{"formula": "ordered PtSe0.5S0.5", "sg": "Fmmm, #69", "xc": "PET-OMAD-S (machine-learned potential)", "VRH shear modulus G [GPa]": 22.71, "Young's modulus E in the Hill approximation [GPa]": 64.07, "highest Gamma-point phonon wavenumber of the calculated cell [cm-1]": 395.8, "Hill-averaged Poisson ratio": 0.410, "longitudinal wave velocity of the polycrystalline aggregate [km s⁻¹]": 3.769, "polycrystalline transverse sound velocity [km s⁻¹]": 1.469}
{"formula": "CsNaWCl6", "sg": "P312, #149", "xc": "PBEsol", "VRH shear modulus G [GPa]": 3.32, "Young's modulus E in the Hill approximation [GPa]": 9.11, "C11 [GPa]": 16.87, "C12 [GPa]": 11.25, "C13 [GPa]": 9.09, "C33 [GPa]": 15.42}